Calculated properties

Task: estimate the DFT-r2SCAN result for RuPd3In4 [P4/mmm, tetragonal].
Answer: mean Ru Bader volume 18.2 Å^3, mean Pd Bader volume 18.4 Å^3 and mean In Bader volume 15.9 Å^3

Task: estimate the DFT-r2SCAN result for TaVPt2 [P4/mmm, tetragonal].
Answer: mean Ta Bader volume 13.2 Å^3, mean V Bader volume 10.1 Å^3 and mean Pt Bader volume 18.7 Å^3

Q: What does DFT-r2SCAN give for BaRhAgSn2 [I-4m2]?
A: The mean Ba Bader volume is 27.4 Å^3, the mean Rh Bader volume is 24.7 Å^3, the mean Ag Bader volume is 22.6 Å^3 and the mean Sn Bader volume is 26.8 Å^3.

Q: What does r2SCAN+U give for TmNiO3 [P2_1/c, monoclinic]?
A: The mean Tm Bader volume is 11.5 Å^3, the mean Ni Bader volume is 7.3 Å^3 and the mean O Bader volume is 10.8 Å^3.

Q: What does DFT-r2SCAN give for Na4CuAuP2 [C2/m, monoclinic]?
A: The mean Na Bader volume is 9.9 Å^3, the mean Cu Bader volume is 20.2 Å^3, the mean Au Bader volume is 31.3 Å^3 and the mean P Bader volume is 35.3 Å^3.

Task: estimate the DFT-r2SCAN result for Rh5AgZn6 [Immm, orthorhombic].
Answer: mean Rh Bader volume 16.5 Å^3, mean Ag Bader volume 15.7 Å^3 and mean Zn Bader volume 10.8 Å^3

Task: estimate the DFT-r2SCAN result for ordered Mg0.2Zn0.8Pd [P4/mmm, tetragonal].
Answer: mean Mg Bader volume 5.5 Å^3, mean Pd Bader volume 18.4 Å^3 and mean Zn Bader volume 11.2 Å^3

Q: What does DFT-r2SCAN give for Lu2TiO5 [C2/c, monoclinic]?
A: The mean Lu Bader volume is 12.2 Å^3, the mean Ti Bader volume is 6.9 Å^3 and the mean O Bader volume is 13.8 Å^3.

Q: What does r2SCAN+rVV10 give for GaI [I4/mmm]?
A: The mean Ga Bader volume is 25.3 Å^3 and the mean I Bader volume is 43.5 Å^3.

Q: What does r2SCAN+rVV10 give for CsTbZnSe3 [Cmcm]?
A: The mean Cs Bader volume is 37.4 Å^3, the mean Tb Bader volume is 16.6 Å^3, the mean Zn Bader volume is 14.3 Å^3 and the mean Se Bader volume is 36.6 Å^3.

Q: What does DFT-r2SCAN give for BaFeCoAs2 [I-4m2, tetragonal]?
A: The mean Ba Bader volume is 26.2 Å^3, the mean Fe Bader volume is 12.8 Å^3, the mean Co Bader volume is 13.7 Å^3 and the mean As Bader volume is 25.5 Å^3.

Task: estimate the r2SCAN+U+rVV10 result for Tl3TiBr6 [P21/c].
Answer: mean Tl Bader volume 31.2 Å^3, mean Ti Bader volume 10.5 Å^3 and mean Br Bader volume 36.2 Å^3

Q: What does DFT-r2SCAN give for SrRhN [P42/mmc]?
A: The mean Sr Bader volume is 17.6 Å^3, the mean Rh Bader volume is 24.5 Å^3 and the mean N Bader volume is 13.1 Å^3.

Task: estimate the r2SCAN+U result for Sr2La6Cu3IrO16 [C2/m].
Answer: mean Sr Bader volume 16.1 Å^3, mean La Bader volume 18.2 Å^3, mean Cu Bader volume 8.4 Å^3, mean Ir Bader volume 11.7 Å^3 and mean O Bader volume 12.9 Å^3

Task: estimate the DFT-r2SCAN result for CaNiAl9 [P6_3/mmc, hexagonal].
Answer: mean Ca Bader volume 15.1 Å^3, mean Ni Bader volume 30.3 Å^3 and mean Al Bader volume 16.4 Å^3

Task: estimate the DFT-r2SCAN result for MgPd2Al2 [P-3m1, trigonal].
Answer: mean Mg Bader volume 5.7 Å^3, mean Pd Bader volume 28.9 Å^3 and mean Al Bader volume 9.9 Å^3

Task: estimate the r2SCAN+rVV10 result for C12H12EuNaO12 [C222_1, orthorhombic].
Answer: mean Na Bader volume 8.7 Å^3, mean Eu Bader volume 14.5 Å^3, mean H Bader volume 4.0 Å^3, mean C Bader volume 8.4 Å^3 and mean O Bader volume 16.7 Å^3

Task: estimate the DFT-r2SCAN result for TiAu3Zn2 [P4/mmm].
Answer: mean Ti Bader volume 10.6 Å^3, mean Au Bader volume 21.0 Å^3 and mean Zn Bader volume 11.5 Å^3

Q: What does DFT-r2SCAN give for SrYIr4 [F-43m]?
A: The mean Sr Bader volume is 15.2 Å^3, the mean Y Bader volume is 14.3 Å^3 and the mean Ir Bader volume is 20.2 Å^3.

Q: What does DFT-r2SCAN give for FeNb4S8 [P63/mmc]?
A: The mean Fe Bader volume is 10.1 Å^3, the mean Nb Bader volume is 13.0 Å^3 and the mean S Bader volume is 21.7 Å^3.

Q: What does r2SCAN+rVV10 give for Pb3SI3Br [P21/m]?
A: The mean Pb Bader volume is 26.8 Å^3, the mean S Bader volume is 26.7 Å^3, the mean I Bader volume is 45.0 Å^3 and the mean Br Bader volume is 36.3 Å^3.

Q: What does r2SCAN+rVV10 give for PbO2 [P21/m]?
A: The mean Pb Bader volume is 22.7 Å^3 and the mean O Bader volume is 14.0 Å^3.

Q: What does DFT-r2SCAN give for TiCrFe [Amm2, orthorhombic]?
A: The mean Ti Bader volume is 10.5 Å^3, the mean Cr Bader volume is 13.9 Å^3 and the mean Fe Bader volume is 15.0 Å^3.

Task: estimate the DFT-r2SCAN result for SrCaMgZn [P4mm, tetragonal].
Answer: mean Sr Bader volume 23.6 Å^3, mean Ca Bader volume 17.1 Å^3, mean Mg Bader volume 41.7 Å^3 and mean Zn Bader volume 38.4 Å^3